r²SCAN-L predicts that a (10-11)-oriented hexagonal PdAg<sub>3</sub> surface (P6<sub>3</sub>/mmc, no. 194) (10.1 Å film) has a vacuum work function of 4.36 eV.

mTASK gives a neutral Cu interstitial in RuAgBi2O6 (R3) (30-atom cell) a total spin moment m<sub>s</sub> of the cell of 8 μB and a maximum local spin moment of 1.989 μB.

r²SCAN+D3(BJ)-ATM predicts that a (1 0 0)-oriented tetragonal BaGa<sub>2</sub>Ge<sub>2</sub> surface (I4/mmm, no. 139) (17.8 Å film) has a γ<sub>surf</sub> of 0.63 J/m^2.

MGGAC predicts that a (1 1 0)-oriented cubic MoFe<sub>2</sub>Al surface (Fm-3m, no. 225) (10.2 Å film) (remark: not the ground state; doubtful) has a total magnetic moment per atom of 0.90 μ_B/atom.